CsNiScF6 (Imma, no. 74) was studied in r2SCAN+U shifted to the HSE06 gap, where its photon energy hν at the 1 per micron onset of direct absorption equals 6.61 eV, its calculated optical absorption onset relative to E_g equals 0.41 eV, its photon energy hν at the 10 per micron onset of direct absorption equals 7.61 eV, its absorption coefficient at 589 nm from direct transitions equals 0.00 per μm and its limiting efficiency of a 0.5-micrometre-thick solar cell based on the direct absorption spectrum equals 0.0 %. C2F4 (tetrafluoroethylene) (P21/c, no. 14) was studied in r2SCAN+rVV10 shifted to the HSE06 gap, where its photon energy hν at the 1 per micron onset of direct absorption equals 6.96 eV, its calculated optical absorption onset relative to E_g equals 0.33 eV, its photon energy hν at the 10 per micron onset of direct absorption equals 7.07 eV, its absorption coefficient at 589 nm from direct transitions equals 0.00 per μm and its limiting efficiency of a 0.5-micrometre-thick solar cell based on the direct absorption spectrum equals 0.0 %. Within r2SCAN+rVV10 shifted to the HSE06 gap, Tc2O5F4 (P21/c) is found to have a photon energy hν at the 1 per micron onset of direct absorption of 3.54 eV, a calculated optical absorption onset relative to E_g of 0.06 eV, a photon energy hν at the 10 per micron onset of direct absorption of 3.93 eV, an absorption coefficient at 589 nm from direct transitions of 0.00 per μm and a limiting efficiency of a 0.5-micrometre-thick solar cell based on the direct absorption spectrum of 0.9 %. Within r2SCAN shifted to the HSE06 gap, CeTa4O12 (I4/mmm, no. 139) is found to have a photon energy hν at the 1 per micron onset of direct absorption of 2.92 eV, a calculated optical absorption onset relative to E_g of 0.27 eV, a photon energy hν at the 10 per micron onset of direct absorption of 3.10 eV, an absorption coefficient at 589 nm from direct transitions of 0.00 per μm and a limiting efficiency of a 0.5-micrometre-thick solar cell based on the direct absorption spectrum of 5.2 %.